## antipolar o-HfO<sub>2</sub> (211) film (Pbca, freestanding, 5 cation layers thick), indexed with a = 10.0 Å, b = 5.2 Å, c = 5.0 Å, clean slab biaxially strained by -1.5%
r2SCAN+rVV10 results
remark: not checked against measurements
mean QTAIM charge of the cations in cation plane 1 from the surface (top and bottom averaged): 2.63 e
mean QTAIM charge of the cations in cation plane 2 from the surface (top and bottom averaged): 2.66 e
mean QTAIM charge of the cations in cation plane 3 from the surface (top and bottom averaged): 2.66 e

## substrate-free Hf<sub>0.5</sub>Zr<sub>0.5</sub>O<sub>2</sub> film with a thickness of 8 cation layers, cut parallel to the (011) plane of the polar Pca21 crystal, polar axis c, Hf and Zr in alternate planes, in-plane lattice relaxed, with areas as cut, with 1 × (OH⁻ added on the positive face and H⁺ added on the negative face) per 37 Å² cell
r2SCAN+rVV10 results
remark: not checked against measurements
cation Bader charge averaged over cation layer 1 (layer 1 at the positive polar face): 2.61 e
cation Bader charge averaged over cation layer 2 (layer 1 at the positive polar face): 2.65 e
cation Bader charge averaged over cation layer 3 (layer 1 at the positive polar face): 2.66 e
cation Bader charge averaged over cation layer 4 (layer 1 at the positive polar face): 2.66 e
cation Bader charge averaged over cation layer 5 (layer 1 at the positive polar face): 2.67 e
cation Bader charge averaged over cation layer 6 (layer 1 at the positive polar face): 2.66 e

## freestanding ZrO<sub>2</sub> thin film with (111) surfaces and 5 cation layers derived from the cubic P-43m structure, 2 O per face in a 45 Å² surface unit cell, each replaced with 2 F
r2SCAN+rVV10 results
remark: not checked against measurements; the film left that phase as it relaxed, and what it became depends on the search
mean QTAIM charge of the cations in cation plane 1 from the surface (top and bottom averaged): 2.70 e
mean QTAIM charge of the cations in cation plane 2 from the surface (top and bottom averaged): 2.68 e
mean QTAIM charge of the cations in cation plane 3 from the surface (top and bottom averaged): 2.68 e